With TASK, we obtain for oxygen vacancy with incorporated hydrogen near the interface between amorphous HfO2 and the amorphous In3GaZn2O8 beneath it (0.1 Å deep in a-HfO2, measured from interface 1) (remark: one site in one model; one charge is only metastable; the glass itself may hold the carrier; the passivant doesn't stay bonded at the defect; includes a wider rearrangement of the stack; the same calculation in HSE06 missed its lab check) a transition level above valence band of amorphous In3GaZn2O8 (+3/+2) of 2.54 eV.

With HISS, we obtain for H_i near the a-Al2O3/a-In3GaZn2O8 interface (on the a-In3GaZn2O8 side, 2.1 Å from interface 1, bonds: 1 O at charge +1, 1 In and 1 Zn at charge -1) (remark: one site in one model; one charge is only metastable; the glass itself may hold the carrier; includes a wider rearrangement of the stack; the same calculation in HSE06 missed its lab check) a transition level above valence band of amorphous In3GaZn2O8 (+1/-1) of 3.91 eV.